We ran DFT-HSE06 on Cd5Se2Te3 in I-4m2 (under +2.4% shear between [110] and [001]) and found that its calculated minimum vertical band gap is 1.392 eV.